bare Ru(0001), surface Ru atom (bonded to 9 Ru, and to O of the adsorbate; level with the adsorbate-free surface's top heavy atom; one of 2 alike) beside intact adsorbed SO2, coverage 0.99 per nm² by RPBE ΔSCF on r²SCAN+rVV10 geometries => core-level Ru 3d5/2 binding energy (from the Fermi level, calibrated to one measured line) 279.87 eV, core-level Ru 3d5/2 binding-energy shift (relative to the substrate's own line) -0.13 eV